Computed values

BEEF-vdW on rev-vdW-DF2 geometries predicts that an ordered monolayer of the carboxylic acid C12H22O2 (R-COOH → RCOO* + ½ H2, R = undec-10-enyl) on adsorbate-free Ru(0001) surface (molecules packed at 4.54 per nm², 2 to a cell) (remark: this kind of calculation missed its lab check; such changes were mostly too negative) has a change in work function on coating of -1.25 eV.
rev-vdW-DF2 gives an ordered monolayer of the thiol C10H5F17S (R-SH → RS* + H*, R = 1H,1H,2H,2H-perfluorodecyl, H* on a surface anion) on unfunctionalized MgO(100) (molecules packed at 2.84 per nm², 1 to a cell) (remark: this kind of calculation missed its lab check; such changes were mostly too negative; protons moved, so the layer isn't quite the equation's product) a change in work function on coating (the step in the vacuum level, with no band bending) of -0.18 eV.
rev-vdW-DF2 predicts that an ordered monolayer of the thiol C12H10S (R-SH → RS* + ½ H2, R = biphenyl-4-yl) on adsorbate-free Co(0001) surface (molecules packed at 4.76 per nm², 2 to a cell) (remark: this kind of calculation missed its lab check; such changes were mostly too negative) has a change in work function on coating of -1.84 eV.
r2SCAN+rVV10 on rev-vdW-DF2 geometries predicts that an ordered monolayer of the thiol C8H18S (R-SH → RS* + H*, R = octyl, H* on a surface anion) on unfunctionalized RuO2(110) (molecules packed at 5.1 per nm², 2 to a cell) (remark: this kind of calculation missed its lab check; r2SCAN+rVV10's magnetism here may be an artefact; such changes were mostly too negative; a packing that reacted further is lower, so the layer may not last; without spin, though the layer may be magnetic) has a change in work function on coating of -2.15 eV.
r2SCAN+rVV10 on rev-vdW-DF2 geometries predicts that an ordered monolayer of the phosphonic acid C18H39O3P (R-PO(OH)2 → RPO3* + H2, R = octadecyl) on adsorbate-free Ir(111) surface (molecules packed at 5.24 per nm², 1 to a cell) (remark: this kind of calculation missed its lab check; such changes were mostly too negative) has a change in work function on coating of -1.93 eV.
rev-vdW-DF2 predicts that an ordered monolayer of the carboxylic acid C7H6O2 (R-COOH → RCOO* + H*, R = phenyl, H* on a surface anion) on bare AlN(10-10) (3.24 molecules per nm², 1 per cell) (remark: this kind of calculation missed its lab check; such changes were mostly too negative) has a change in work function on coating (the step in the vacuum level, with no band bending) of -1.76 eV.
r2SCAN+rVV10 on rev-vdW-DF2 geometries gives an ordered monolayer of the sulfonic acid C10H5F17O3S (R-SO3H → RSO3* + H*, R = 1H,1H,2H,2H-perfluorodecyl, H* on a surface anion) on rutile SnO2, clean (110) surface (molecules packed at 2.33 per nm², 1 to a cell) (remark: this kind of calculation missed its lab check; sensitive to the slab's thickness; such changes were mostly too negative) a change in work function on coating (the step in the vacuum level, with no band bending) of -0.90 eV.
r2SCAN+rVV10 on rev-vdW-DF2 geometries predicts that an ordered monolayer of the carboxylic acid C8H8O2 (R-COOH → RCOO* + H*, R = benzyl, H* on a surface anion) on rutile TiO2, clean (110) surface (molecules packed at 3.49 per nm², 2 to a cell) (remark: this kind of calculation missed its lab check; sensitive to the slab's thickness; such changes were mostly too negative) has a change in work function on coating (the step in the vacuum level, with no band bending) of -1.01 eV.
r2SCAN+rVV10 on rev-vdW-DF2 geometries gives an ordered monolayer of the amine C10H6F17N (R-NH2 → RNH2*, R = 1H,1H,2H,2H-perfluorodecyl) on adsorbate-free Cu(110) surface (molecules packed at 2.79 per nm², 1 to a cell) (remark: this kind of calculation missed its lab check; such changes were mostly too negative; a thicker slab binds a little more weakly) a change in work function on coating of -1.04 eV.
BEEF-vdW on rev-vdW-DF2 geometries gives an ordered monolayer of the phosphonic acid C10H6F17O3P (R-PO(OH)2 → RPO3H* + ½ H2, R = 1H,1H,2H,2H-perfluorodecyl) on unfunctionalized NiAl(110) (molecules packed at 3.46 per nm², 2 to a cell) (remark: this kind of calculation missed its lab check; such changes were mostly too negative) a change in work function on coating of -0.34 eV.
BEEF-vdW on rev-vdW-DF2 geometries gives an ordered monolayer of the thiol C7H8S (R-SH → RS* + ½ H2, R = benzyl) on adsorbate-free Mo(110) surface (molecules packed at 3.58 per nm², 1 to a cell) (remark: this kind of calculation missed its lab check; such changes were mostly too negative) a change in work function on coating of -1.40 eV.
optB88-vdW on rev-vdW-DF2 geometries predicts that an ordered monolayer of the carboxylic acid C7H5F9O2 (R-COOH → RCOO* + ½ H2, R = 1H,1H,2H,2H-perfluorohexyl) on adsorbate-free Ag(111) surface (molecules packed at 2.32 per nm², 1 to a cell) (remark: this kind of calculation missed its lab check; such changes were mostly too negative; noisy by about 0.05 eV) has a change in work function on coating of -0.43 eV.
BEEF-vdW on rev-vdW-DF2 geometries predicts that an ordered monolayer of the carboxylic acid C5H10O2 (R-COOH → RCOO* + ½ H2, R = butyl) on adsorbate-free Re(0001) surface (molecules packed at 5.08 per nm², 1 to a cell) (remark: this kind of calculation missed its lab check; such changes were mostly too negative) has a change in work function on coating of -1.71 eV.
r2SCAN+rVV10 on rev-vdW-DF2 geometries gives an ordered monolayer of the phosphonic acid C18H39O3P (R-PO(OH)2 → RPO3H* + H*, R = octadecyl, H* on a surface anion) on rutile GeO2, clean (110) surface (molecules packed at 3.74 per nm², 2 to a cell) (remark: this kind of calculation missed its lab check; sensitive to the slab's thickness; such changes were mostly too negative; protons moved, so the layer isn't quite the equation's product) a change in work function on coating (the step in the vacuum level, with no band bending) of -2.50 eV.
BEEF-vdW on rev-vdW-DF2 geometries predicts that an ordered monolayer of the amine C6H7N (R-NH2 → RNH2*, R = phenyl) on adsorbate-free β-phase Mo2N(001) (molecules packed at 3.69 per nm², 2 to a cell) (remark: this kind of calculation missed its lab check; r2SCAN+rVV10's magnetism here may be an artefact; such changes were mostly too negative; a ring has leant over, and binds through its carbons) has a change in work function on coating of -1.19 eV.
BEEF-vdW on rev-vdW-DF2 geometries predicts that an ordered monolayer of the thiol C6HF5S (R-SH → RS* + ½ H2, R = pentafluorophenyl) on bare Ni(111) (3.85 molecules per nm², 2 per cell) (remark: this kind of calculation missed its lab check; such changes were mostly too negative) has a change in work function on coating of 0.16 eV.
optB88-vdW on rev-vdW-DF2 geometries predicts that an ordered monolayer of the phosphonic acid C12H27O3P (R-PO(OH)2 → RPO3H* + ½ H2, R = dodecyl) on adsorbate-free Pd(111) surface (molecules packed at 3.81 per nm², 1 to a cell) (remark: this kind of calculation missed its lab check; r2SCAN+rVV10's magnetism here may be an artefact; such changes were mostly too negative; noisy by about 0.05 eV) has a change in work function on coating of -1.18 eV.
r2SCAN+rVV10 on rev-vdW-DF2 geometries gives an ordered monolayer of the alkene C20H40 (C-H* + R-CH=CH2 → C-CH2CH2R*, R = octadecyl) on H-passivated diamond(111) surface, with every outermost C atom capped by one H (molecules packed at 3.65 per nm², 1 to a cell) (remark: this kind of calculation missed its lab check; such changes were mostly too negative) a change in work function on coating (the step in the vacuum level, with no band bending) of -0.34 eV.
rev-vdW-DF2 gives an ordered monolayer of the carboxylic acid C19H38O2 (R-COOH → RCOO* + ½ H2, R = octadecyl) on bare ZrN(100) (4.77 molecules per nm², 1 per cell) (remark: this kind of calculation missed its lab check; such changes were mostly too negative) a change in work function on coating of 0.17 eV.
optB88-vdW on rev-vdW-DF2 geometries predicts that an ordered monolayer of the alcohol C18H38O (R-OH → RO* + ½ H2, R = octadecyl) on adsorbate-free Pt(111) surface (molecules packed at 5 per nm², 1 to a cell) (remark: this kind of calculation missed its lab check; such changes were mostly too negative; noisy by about 0.05 eV) has a change in work function on coating of -1.26 eV.
optB88-vdW on rev-vdW-DF2 geometries predicts that an ordered monolayer of the amine C10H6F17N (R-NH2 → RNH2*, R = 1H,1H,2H,2H-perfluorodecyl) on adsorbate-free Al(111) surface (molecules packed at 2.9 per nm², 1 to a cell) (remark: this kind of calculation missed its lab check; such changes were mostly too negative; noisy by about 0.05 eV; a thicker slab binds a little more weakly) has a change in work function on coating of -1.19 eV.
BEEF-vdW on rev-vdW-DF2 geometries gives an ordered monolayer of the carboxylic acid C11H5F17O2 (R-COOH → RCOO* + ½ H2, R = 1H,1H,2H,2H-perfluorodecyl) on theta-TaN(0001) terminated by Ta (molecules packed at 3.36 per nm², 1 to a cell) (remark: this kind of calculation missed its lab check; such changes were mostly too negative; a carboxylate has bent over, and binds through its carbon too) a change in work function on coating of -0.38 eV.
r2SCAN+rVV10 on rev-vdW-DF2 geometries gives an ordered monolayer of the alcohol C8H18O (R-OH → RO* + ½ H2, R = octyl) on bare Ta(110) (3.72 molecules per nm², 2 per cell) (remark: this kind of calculation missed its lab check; such changes were mostly too negative) a change in work function on coating of -2.19 eV.
rev-vdW-DF2 gives an ordered monolayer of the carboxylic acid C19H38O2 (R-COOH → RCOO* + H*, R = octadecyl, H* on a surface anion) on unfunctionalized GaN(10-10) (molecules packed at 2.43 per nm², 2 to a cell) (remark: this kind of calculation missed its lab check; such changes were mostly too negative) a change in work function on coating (the step in the vacuum level, with no band bending) of -1.09 eV.
r2SCAN+rVV10 on rev-vdW-DF2 geometries gives an ordered monolayer of the carboxylic acid C8H8O2 (R-COOH → RCOO* + ½ H2, R = benzyl) on bare Rh(111) (4.6 molecules per nm², 2 per cell) (remark: this kind of calculation missed its lab check; such changes were mostly too negative) a change in work function on coating of -1.43 eV.
rev-vdW-DF2 gives an ordered monolayer of the phosphonic acid C10H6F17O3P (R-PO(OH)2 → RPO3H* + ½ H2, R = 1H,1H,2H,2H-perfluorodecyl) on bare RuAl(110) (2.28 molecules per nm², 2 per cell) (remark: this kind of calculation missed its lab check; r2SCAN+rVV10's magnetism here may be an artefact; such changes were mostly too negative) a change in work function on coating of -1.36 eV.
r2SCAN+rVV10 on rev-vdW-DF2 geometries predicts that an ordered monolayer of the alkyne C8H6 (Ge-H* + R-C≡CH → Ge-CH=CHR*, R = phenyl) on H-terminated Ge(111) (one H per surface Ge atom) (molecules packed at 4.81 per nm², 2 to a cell) (remark: this kind of calculation missed its lab check; such changes were mostly too negative) has a change in work function on coating (the step in the vacuum level, with no band bending) of -1.02 eV.
optB88-vdW on rev-vdW-DF2 geometries gives an ordered monolayer of the silanetriol C18H40O3Si (O-H* + R-Si(OH)3 → O-Si(OH)2R* + H2O, R = octadecyl) on Si(111), with one OH on each top Si atom (molecules packed at 3.13 per nm², 2 to a cell) (remark: this kind of calculation missed its lab check; such changes were mostly too negative; the silanes aren't cross-linked) a change in work function on coating (the step in the vacuum level, with no band bending) of 0.01 eV.
BEEF-vdW on rev-vdW-DF2 geometries gives an ordered monolayer of the thiol C10H5F17S (R-SH → RS* + H*, R = 1H,1H,2H,2H-perfluorodecyl, H* on a surface anion) on clean monoclinic ZrO2(001) (molecules packed at 2.48 per nm², 2 to a cell) (remark: this kind of calculation missed its lab check; such changes were mostly too negative; the surface may rebuild to a lower form; includes a rearrangement of the surface) a change in work function on coating (the step in the vacuum level, with no band bending) of 0.44 eV.
BEEF-vdW on rev-vdW-DF2 geometries gives an ordered monolayer of the phosphonic acid C18H39O3P (R-PO(OH)2 → RPO3H* + ½ H2, R = octadecyl) on unfunctionalized TiN(100) (molecules packed at 4.48 per nm², 2 to a cell) (remark: this kind of calculation missed its lab check; such changes were mostly too negative) a change in work function on coating of 0.51 eV.
BEEF-vdW on rev-vdW-DF2 geometries predicts that an ordered monolayer of the phosphonic acid C11H23O3P (R-PO(OH)2 → RPO3H* + H*, R = undec-10-enyl, H* on a surface anion) on uncovered (10-10) surface of hexagonal wurtzite-type ZnO (molecules packed at 2.39 per nm², 2 to a cell) (remark: this kind of calculation missed its lab check; such changes were mostly too negative; protons moved, so the layer isn't quite the equation's product) has a change in work function on coating (the step in the vacuum level, with no band bending) of 0.14 eV.
BEEF-vdW on rev-vdW-DF2 geometries gives an ordered monolayer of the sulfonic acid C6H6O3S (R-SO3H → RSO3* + H*, R = phenyl, H* on a surface anion) on bare tetragonal SrTiO3(001), TiO2-ended (molecules packed at 2.2 per nm², 2 to a cell) (remark: this kind of calculation missed its lab check; such changes were mostly too negative) a change in work function on coating (the step in the vacuum level, with no band bending) of 0.61 eV.